First-principles data

Within r2SCAN, a Ga atom (bonded to 4 O; 3.75 Å from the defect) at interstitial H (charge +1; as a hydroxyl; nearest metals Ga at 2.4 Å, In at 2.7 Å, Ga at 2.8 Å, Zn at 2.9 Å and Ga at 2.9 Å) in low-density a-InGaZnO₄ model with ρ = 5.53 g·cm⁻³ (remark: not checked against measurements; a learned potential made the glass; without the cell's charged background, about 0.2 eV higher per unit of positive charge; with the core hole its sign may differ) is found to have an initial-state chemical shift of the Ga 1s binding energy from its mean in the defect-free film of 0.30 eV and an initial-state gallium 1s core-electron binding energy minus that of the same atom without the defect of 0.04 eV.

A Ga atom (with a share of the trapped electrons; neighbours O at 1.96, 1.97, 1.98 and 2.17 Å; nearest metal Ga at 2.52 Å; 1.72 Å from the defect) at an O vacancy (charge 0; the missing O was bonded to 3 Ga; nearest metals Ga at 1.3 Å, Ga at 1.7 Å, Ga at 2.4 Å, Ga at 3.3 Å and Ga at 3.7 Å) in a-Ga₂O₃ was studied in r2SCAN (remark: not checked against measurements; a learned potential made the glass; with the core hole its sign may differ), where its initial-state chemical shift of the Ga 1s binding energy from its mean in the defect-free film equals 0.07 eV and its initial-state gallium 1s core-electron binding energy minus that of the same atom without the defect equals 0.17 eV.